Calculated properties

Pt at the Si site with added H near the interface of a HfO$_2$/SiO$_2$ bilayer on Si$_{0.75}$Ge$_{0.25}$(001) strained to match Si, 3.1 Å below interface 1 on the Si$_{0.75}$Ge$_{0.25}$ side, top SiO$_2$/Si$_{0.75}$Ge$_{0.25}$(001) interface / r2SCAN (remark: one site in one model; not checked against measurements) / energy of the 0/-1 transition level relative to the valence-band edge of Si$_{0.75}$Ge$_{0.25}$ 0.07 eV
2H-phase WSe$_2$ (P63/mmc) with 4.17% Ru-for-W substitution (dopant concentration 6.7×10²⁰ cm⁻³), layered bulk, q = 0 dopants in a periodic supercell, cell fixed at the host r2SCAN+rVV10 lattice, dopant site mm2, spin-orbit coupling not included / HSE06 on r2SCAN+rVV10 geometries (remark: not checked against measurements; another form is close in energy, and other methods may prefer it; one dopant per cell can't show mixed charge states) / free-carrier-to-dopant ratio n$_{free}$/N$_{dop}$ (carriers in host bands) 0.00
P substituting for Mo at the coincidence interface of tetragonal MoSi$_2$(110) with N-terminated TiN(111), most stable solute position, Γ = 1/0.71 atoms/nm², 4:9 interface supercell, twisted by 0.1°, TiN lattice strained 0.9% and 0.6% / r2SCAN (remark: an idealized interface, with no sites tried inside the TiN) / nearest N neighbor distance of the P solute 1.79 Å / nearest Si neighbor distance of the P solute 2.33 Å / Bader partial charge of the P impurity atom -0.19 e / Voronoi atomic volume of segregated P 13.5 Å^3
gaseous Ir(NO), name: nitrosyliridium / binary-encounter-Bethe (BEB) theory on Hartree-Fock orbitals with an ωB97M-V threshold (remark: not checked against measurements; its ionization threshold is unsure) / electron-impact ionisation rate coefficient for Maxwellian electrons at kT = 2 eV 9.2e-16 m³/s / electron-impact ionisation rate coefficient for Maxwellian electrons at kT = 3 eV 5.1e-15 m³/s / electron-impact ionisation rate coefficient for Maxwellian electrons at kT = 5 eV 2.4e-14 m³/s / electron-impact ionisation rate coefficient for Maxwellian electrons at kT = 10 eV 9.3e-14 m³/s
rearranged form of fluorinated β-Ga2O3(010), with terminal F and bridging F, after replacing 2.2 O per nm² by 2 F each, reaction O(surface) + F2(g) → 2 F(surface) + 1/2 O2(g), 1.37 nm² cell / r2SCAN+rVV10 (remark: not checked against measurements; a rebuilt layer, which a real surface needn't reach) / avg. reaction energy, zero to current coverage -4.08 eV
h-BN-like GaN with 8.33% In substitution on the cation sublattice, layers constrained to be planar, lattice-matched in plane to wurtzite (0001), biaxially strained by +1%, one SQS supercell (Ga$_{44}$In$_4$N$_{48}$) / HSE06 on r2SCAN+rVV10 geometries (remark: this method missed its lab check) / theoretical energy band gap (counting any defect levels) 2.88 eV
gaseous Mo(OH)3, name: trihydroxomolybdenum / binary-encounter-Bethe (BEB) theory on G0W0 levels//ωB97X-D3(BJ) (remark: not checked against measurements) / total EI cross section (70 eV) 11.8 Å² / total EI cross section (100 eV) 11.8 Å² / total EI cross section (200 eV) 9.90 Å² / total EI cross section (500 eV) 6.08 Å² / total EI cross section (1000 eV) 3.75 Å²
reaction Cu(hfac)(cod)* + O* → Cu(cod)* + CF3C(O)2CHC(CF3)O* on Cu(111), cod: 1,5-cyclooctadiene, hfac: hexafluoroacetylacetonate / optB88-vdW//rev-vdW-DF2 (remark: this method puts whole depositions too far uphill) / energy of reaction with all species adsorbed separately -0.08 eV
thermal ALD of HfSi on Si-terminated HfSi(210) (axes b < c < a) from Hf(CH3O)(MeCp)2(CH3), then SiH4, doses: 10 Pa for 2 s then 100 Pa for 10 s, with 5 s purges / a mean-field microkinetic model on rev-vdW-DF2 (worse than guessing on published processes) (remark: this model missed its lab check; the model has no sink for the precursor's carbon, so any that stays limits growth; no growth of HfSi, with solid SiC favoured; that may be false, as this functional puts deposition too far uphill) / net growth per cycle (GPC) of Hf at 100 °C 0.00 atoms/nm² / net growth per cycle (GPC) of Si at 100 °C 0.00 atoms/nm² / net growth per cycle (GPC) of Hf at 200 °C 0.00 atoms/nm² / net growth per cycle (GPC) of Si at 200 °C 0.00 atoms/nm² / net growth per cycle (GPC) of Hf at 300 °C 0.00 atoms/nm² / net growth per cycle (GPC) of Si at 300 °C 0.00 atoms/nm²
amorphous InGaZnO$_4$ with 6.9 OH/nm², band of the bend of OH bonded to Ga (one mode per cell) at the reacting site after the step O-H* + Si(OEt)4 → O-Si(OEt)3* + EtOH, computational cell 1.2 nm² in area / PBEsol (remark: not checked against measurements; one small patch, and a learned potential made the glass; the product may have lower forms) / per-cell infrared absorption intensity for light polarized normal to the surface 16 km/mol
clean (110) facet of RuAl, ordered monolayer of the carboxylic acid C7H5F9O2 (R-COOH → RCOO* + ½ H2, R = 1H,1H,2H,2H-perfluorohexyl), 2-molecule cell, 2.28 molecules/nm² / rev-vdW-DF2 (remark: this kind of calculation missed its lab check; r2SCAN+rVV10's magnetism here may be an artefact; such tilts were far too large) / tail tilt ⟨θ⟩ from the surface normal 64.5 degrees
(2×1)-reconstructed silicon (100) surface with one bromine atom bonded to each dimer atom, one impact of a neutral 25 eV Br atom, normal incidence, impact parameter 0.93 Å to Br (2.1 Å above the top) and 0.70 Å to Si (at the top), slab at 0 K, depths below the host's highest atom, negative above it / r2SCAN molecular dynamics (remark: one trajectory, not a mean) / instantaneous projectile kinetic energy (t = 1.2 fs) 25.22 eV / instantaneous projectile kinetic energy (t = 9.2 fs) 25.26 eV / instantaneous projectile kinetic energy (t = 17.3 fs) 25.25 eV / instantaneous projectile kinetic energy (t = 25.4 fs) 24.14 eV / instantaneous projectile kinetic energy (t = 34.1 fs) 16.60 eV / instantaneous projectile kinetic energy (t = 37 fs) 12.78 eV
gallium mononitride, Li$_{i}$–Mn$_{Ga}$, charge +1, spin 2, about C1 symmetry, nucleus: Ga with 4 N at 1.88 to 2.00 Å and 1 Li at 2.33 Å, 3.39 Å from the atom with the most spin / HSE06 / C$_Q$(⁶⁹Ga) -25.2 MHz / quadrupolar asymmetry parameter η$_Q$ 0.50 / site spin magnetisation (Voronoi-cell integration) 0.013 electrons / s contribution to the site's PAW-sphere spin magnetisation 0.005 electrons / PAW-sphere p spin population of the atom 0.009 electrons / d-orbital spin population in the atom's PAW sphere 0.002 electrons
interstitial O at the Σ7 (321)[-111] symmetric tilt grain boundary in bcc W, oxygen at an areal density of one atom per 0.38 nm² of interface, tensile loading normal to the interface at 0 K, transverse lattice held constant, 60-site bicrystal with a minimum width of 5.5 Å and interfaces 13 Å apart, strain based on the impurity-free bicrystal's length / r2SCAN (remark: not fully relaxed) / largest void radius r$_{void}$ to the nearest atomic center at ε = 18% 3.2 Å / maximum sideways shift between adjacent atoms at a strain of 18% 2.0 Å
initially bare hexagonal La2O3(0001), after adsorbing 0.8 HF per nm², 1.20 nm² cell / RPBE//r2SCAN+rVV10 (remark: a rebuilt layer, which a real surface needn't reach) / surface-modification-induced change in vacuum level relative to the electrostatic potential at the slab center -0.01 eV
one Nb atom on free-standing monolayer 1H-WS2 with O in place of one S of the upper face, where it lands from above, in a periodic sheet of 81 atoms / r2SCAN+rVV10 / HOMO energy relative to the vacuum level on the atom's side -4.22 eV / ε$_{LUMO}$ relative to E$_{vac}$ on the atom's side -3.91 eV
the reaction Ir(CH2CHCH2)3* → Ir(CH2CHCH2)2* + CH2CHCH2* on Ir(100) / RPBE//rev-vdW-DF2 / activation energy (E$_a$) relative to the adsorbed reactant state 0.47 eV / apparent activation barrier, referenced to the gas-phase reactant 0.27 eV
α-quartz SiO$_2$(0001) at a coverage of 9.7 F nm⁻², etch step (*O)2SiF2 + H(g) → (*O)SiHF2 + *O• (H• breaking the Si-O back bond, from the Si side), simulation box with 1.44 nm² in-plane area / HSE06-D3(BJ)//r2SCAN+rVV10 with a CCSD(T) cluster correction (remark: not checked against measurements) / adsorption energy ΔE$_{ads}$ of the unreacted species (more negative = more strongly bound) -0.01 eV / energy of the product state with respect to the non-interacting reactants 2.06 eV
amorphous HfO$_2$ with 6.7 OH groups/nm², N atom (bonded to 2 H and C, and to Hf of the surface) of intact adsorbed tBuNH2, areal coverage of 0.84 per square nanometer / r2SCAN ΔSCF on r2SCAN+rVV10 geometries (remark: its lab check passed, but had no case like this; one small patch, and a learned potential made the glass) / N 1s binding energy (referenced to the vacuum level of the adsorbate-free surface, calibrated to one measured line) 404.19 eV
SnO2 (P42/mnm) with V on 4.17% of the Sn sites (1.1×10²¹ cm⁻³), periodic array of neutral dopants, at the undoped r2SCAN lattice, no spin-orbit coupling / TASK on r2SCAN geometries (remark: not checked against measurements) / lowest min.-spin V d-level centroid in the CB, E − E$_{VBM}$ 3.54 eV / bottom of the lowest minority-spin V d level in the conduction band, above the valence band edge 3.38 eV / top of the lowest V d level for minority spin inside the conduction band, VBM-referenced 3.67 eV / percent occupancy of the lowest minority-spin V d resonant level in the conduction band 0.0 % / V site-projected fraction of the lowest minority-channel V d-like CB state 84 %
diffusion of the pair of substitutional S and a vacancy on Al sites along the Σ3 (112)[1-10] symmetric tilt grain boundary in CsCl-type RhAl / r2SCAN (remark: not checked against measurements) / ΔE$_m$ ([1-10]) 2.64 eV / ΔE$_m$ ([11-1]) 3.19 eV / minimum migration barrier over directions, relative to the bulk value 0.52 eV / migration barrier in the easiest direction minus the bulk's, plus the segregation energy -0.66 eV
gas-phase dissociative electron attachment e⁻ + YH(NMe2)2 → Y(NMe2)2 + H⁻ / B2GP-PLYP-D3(BJ)//ωB97X-D3(BJ) (remark: not checked against measurements) / reaction threshold energy from thermochemistry at 0 K 2.45 eV
decomposition of surface-bound HCOOH to surface-bound CHOH and O on Rh(111) with 3.0 coadsorbed CH$_2$CHCH$_2$ per nm², slab area 1.01 × 10⁻¹⁴ cm² per cell / harmonic transition-state theory on optB88-vdW//rev-vdW-DF2 (remark: the same calculation in rev-vdW-DF2 missed its lab check on clean surfaces' barriers) / log10 k$_{fwd}$ (s⁻¹) at 200 °C 2.3 / log10 k$_{fwd}$ (s⁻¹) at 300 °C 4.0 / log10 k$_{fwd}$ (s⁻¹) at 400 °C 5.2
O-deficient, Y-doped monoclinic ZrO$_2$ (P21/c), 12.5% of cation sites holding Y and 3.12% of O sites empty for charge neutrality, coherent with the (001) plane of the polar phase at 0% biaxial strain, in its own most stable orientation, one SQS supercell (Zr$_{28}$Y$_4$O$_{62}$) / LDA (remark: not checked against measurements; a more distorted form of the stress-free polar phase is lower) / relative energy (polar Pca2_1 film = 0) -25.7 meV per formula unit
reaction Si3H8* → SiH3SiH2SiH2* + H* on Si-terminated C54-TiSi2(111) precovered with 3.9 (Cp) per nm², slab area 1.82 × 10⁻¹⁴ cm² per cell / rev-vdW-DF2 (remark: this method missed its lab check on clean surfaces' barriers; the layer has a lower arrangement that the search missed; the barrier may be too high, as the path starts above the reactants' lowest state; the barrier may be too low, as DFT didn't follow the whole path; it binds differently on the clean surface; the clean surface's cell may differ in width) / coverage-induced shift of the transition-state energy from its clean-surface value, both relative to the gas phase 1.88 eV
monolayer NbOClI of NbOI$_2$ type, Cl-top and I-bottom, in a form with the cell's two metals shifted opposite ways, on the polar form's lattice / r2SCAN+rVV10 (remark: not checked against measurements) / energy relative to the polar phase 4.04 meV per 8-atom cell
the reaction HCOOH* → HCO* + OH* on Mo(321) precovered with 3.0 (CH3)3CN per nm², 1.67 nm² cell / RPBE//rev-vdW-DF2 (remark: not checked against measurements; the layer rearranges into a lower form than its reference; the layer has a lower arrangement that the search missed; the search may have missed a lower arrangement of the layer) / energy of reaction with all species adsorbed separately -2.07 eV
H-covered AlN(000-1) surface, neutral Sb atom on N's site, top layer 75% H-covered, surface cell of 1.00 nm² / r2SCAN+rVV10 (remark: includes a rearrangement of the surface; its k-points omit Γ, so the gap may be too wide) / highest occupied level of the slab (with Sb in the top atomic layer (a covered site), relative to vacuum) -4.17 eV / lowest unoccupied level of the slab (with Sb in the top atomic layer (a covered site), relative to vacuum) -1.32 eV / highest occupied level of the slab (with Sb in the top atomic layer (a threefold site), relative to vacuum) -4.49 eV / lowest unoccupied level of the slab (with Sb in the top atomic layer (a threefold site), relative to vacuum) -1.12 eV
bare GaAs(110), surface As atom (bonded to H and 3 Ga; 0.6 Å below the adsorbate-free surface's top heavy atom) beside the adsorbed product of the step N2H4 → NHNH2* + H* (N2H4 dissociates at a bond to H), coverage 0.74 per nm² / r2SCAN ΔSCF on r2SCAN+rVV10 geometries (remark: its lab check passed, but had no case like this; its calibration, in a metal, may not carry over; the product may have lower forms) / As 3d5/2 binding energy (referenced to the vacuum level of the adsorbate-free surface, calibrated to one measured line) 46.20 eV
orthorhombic Ru$_2$Si (space group Pnma, orthorhombic), free-standing (100) nanofilm (thickness 0.7 nm), 16 atomic layers thick, Ru surface and Si subsurface layers on each side, 0.18 Å apart before relaxation / PBEsol + non-self-consistent spin-orbit coupling on rescaled r2SCAN geometries (remark: functionals differ widely on its moments) / density of states at the Fermi level 1.01 states/(eV atom)
zircon (ZrSiO$_4$), H$_{i}$, charge +1, C1 symmetry, local vibrational mode: the 2nd highest of 4, a bend or wag of H across its bond to O / RPBE at r2SCAN's lattice / vibrational frequency in the harmonic approximation 1222 cm^-1
reaction Ti(CH3)2Cp2(g) + 1/3 Si3H8(g) → TiSi(s) + 16/7 CpH(g) + 4/3 H2(g) + 4/7 CH4(g) / ωB97M-V with measured sublimation enthalpies and rev-vdW-DF2's formation energy of the solid (remark: this method missed its lab check) / change in enthalpy on reaction, ΔH, at 298 K -0.12 eV